Calculated properties

Calculations on SnSi₄C₅ (P3m1, #156) (1.5 GPa) with PBE yield a cell length a of 3.185 Å, a c lattice constant of 13.11 Å, a ρ of 4.199 g/cm^3, an average nearest-neighbor distance of 1.904 Å, a shortest Si–neighbor distance in the first coordination shell of 1.851 Å and a distance from silicon to the furthest atom in its first coordination sphere of 1.940 Å.
With r²SCAN, we obtain for WMoAl₁₀ (P312, #149) ([11̄00] axis strained uniaxially by -0.75%) a cell length a of 4.840 Å, a c lattice constant of 8.841 Å, a ρ of 5.066 g/cm^3, an average nearest-neighbor distance of 2.734 Å, a shortest Al–neighbor distance in the first coordination shell of 2.729 Å and a distance from aluminum to the furthest atom in its first coordination sphere of 2.839 Å.